First-principles data

When BCl3 on non-crystalline Al2O3 with 7.2 F per nm² (molecular adsorption, coverage 0.90 nm⁻²) is calculated with rev-vdW-DF2//r2SCAN+rVV10 (remark: not checked against measurements; partly dissociated, with a bond stretched by over 18%; one small patch, and a learned potential made the glass; the surface is metastable, as it has a lower form; at best metastable, as a reacted form is lower in r2SCAN+rVV10; a bond of the surface opens), the E_ad (negative values indicate attraction to the surface) is -1.36 eV.